orthorhombic MgCd₂ZnTe₄ (Amm2, orthorhombic) by DD-PBE0 -> calculated smallest direct gap 1.879 eV